First-principles data

formula & space group & functional & result \\
\hline
Cu$_{7}$MgO$_{20}$Y$_{8}$ & #1 & r²SCAN & hull distance 41 meV/atom; atomisation energy per atom 5.87 eV/atom; density ρ 5.28 g/cc \\
molybdenite (molybdenum disulphide) & #194 & r2SCAN + spin-orbit coupling & SOC-induced valence-band spin splitting 0.00 meV; coefficient α of the SOC-induced valence-band spin splitting 0.00 eV Å; spin-splitting energy ΔE (CB) 0.00 meV; conduction-band spin-splitting constant α 0.00 eV Å \\
Pt$_{6}$SnTe$_{2}$ & #107 & HSE06 & calculated E$_{g}$ (with SOC) 0.00 eV \\
Ga$_{3}$Y$_{2}$Zn$_{5}$ & #115 & r²SCAN & per-atom electron population of the occupied Y(4d) states 2.5; band center ε_4d − E$_{F}$ of occupied Y states -2.15 eV; per-atom electron population of the occupied Zn(3d) states 9.9; band center ε_3d − E$_{F}$ of occupied Zn states -7.54 eV; per-atom electron population of the occupied Ga(4s) states 1.1; band center ε_4s − E$_{F}$ of occupied Ga states -7.11 eV \\
Co3Si4 & Pnma & r²SCAN & Co 3d PDOS at E$_{F}$ (states/eV/Co atom) 0.19; Si 3p PDOS at E$_{F}$ (states/eV/Si atom) 0.075 \\
tetragonal Fe1 Pt1 Zr4 & No. 97 & r²SCAN & average QTAIM atomic volume of Zr 18.6 Å³; average QTAIM atomic volume of Fe 18.8 Å³; average QTAIM atomic volume of Pt 25.9 Å³ \\
B$_{6}$Ba$_{3}$Rh$_{8}$ & #69 & r²SCAN & unscreened Drude ħω_p 2.85 eV; lowest unscreened intraband plasma energy over electric-field directions 2.55 eV; lowest-energy plasmon 12.80 eV; solar absorptance α$_{s}$ (opaque) 50 %; VLT (10 nm film) 30 %; width of the energy range where the principal components of Re ε differ in sign 0.00 eV \\
PdRh$_{3}$Y$_{4}$ & #123 & r²SCAN & imaginary part of the dielectric constant due to interband transitions at 3 eV 9.4; imaginary part of the dielectric constant due to interband transitions at 5 eV 9.0 \\